Simulation summary

A15 Mo3Ge (Pm-3n), W_Mo, W doping level: 4.17%
functional: r2SCAN-L
near-Fermi-level density of states (DOS, window half-width ≈ 0.4 eV): 0.510 states/eV per atom